Simulation summary

We ran r²SCAN on tetragonal ILuS$_4$Ti$_2$ in P4/mmm, tetragonal (remark: doubtful: it includes the strain energy of another functional's geometry) and found that its ΔH$_f$ is -1.45 eV/atom.

When tetragonal Al$_6$GaSb$_7$ in I$\bar{4}$m2, tetragonal is calculated with GGA-PBE (remark: doubtful: it includes the strain energy of another functional's geometry), the ΔH$_f$ is -0.18 eV/atom.

When 3R-InSe is calculated with PBE+D3(BJ), the ΔH$_f$ is -0.48 eV/atom. Experiment gives it a formation enthalpy of -118 kJ/mol (rhombohedral, 298 K).

We ran MACE-MPA-0+D3(BJ) (machine-learned potential) on TlGaSSe in P3m1 and found that its ΔH$_f$ is -0.36 eV/atom.

When trigonal Eu$_3$Ge$_8$Sm$_2$Sn$_2$ in P$\bar{3}$m1, trigonal is calculated with PBE+U, the ΔH$_f$ is -0.51 eV/atom.

We ran AM05 on HfTi3S8 in I-42m (remark: doubtful: it includes the strain energy of another functional's geometry) and found that its ΔH$_f$ is -1.13 eV/atom.

We ran GGA-PBEsol on monoclinic La$_3$LuO$_6$ in Cm, monoclinic and found that its ΔH$_f$ is -3.51 eV/atom.

When orthorhombic CrFeNiPt in Pmm2, orthorhombic is calculated with r²SCAN, the ΔH$_f$ is -0.17 eV/atom.

When Lu2Pb2O7 in Fd-3m is calculated with GGA-PBE, the ΔH$_f$ is -1.97 eV/atom.

We ran PET-OMat-S (machine-learned potential) on cubic GdIr$_4$Mg in F$\bar{4}$3m, cubic and found that its ΔH$_f$ is -0.52 eV/atom.

We ran SCAN on monoclinic AsCrP$_2$TaW in Cm, monoclinic (remark: doubtful: it includes the strain energy of another functional's geometry) and found that its ΔH$_f$ is -0.37 eV/atom.

We ran rev-vdW-DF2 on rhombohedral ordered Si$_{2.5}$Ge$_{0.5}$C$_2$ in R3m, rhombohedral and found that its ΔH$_f$ is -0.03 eV/atom.

We ran GGA-PBE on monoclinic F$_3$N$_3$Y$_4$ in C2, monoclinic (remark: doubtful: it includes the strain energy of another functional's geometry) and found that its ΔH$_f$ is -2.45 eV/atom.

We ran r²SCAN on LuInO3 in R-3c and found that its ΔH$_f$ is -2.67 eV/atom.

We ran SevenNet-l3i5 (machine-learned potential) on CdZnSc4O8 in F-43m and found that its ΔH$_f$ is -2.87 eV/atom.

When tetragonal C$_2$TaZr in P4/mmm, tetragonal is calculated with rSCAN, the ΔH$_f$ is -0.91 eV/atom.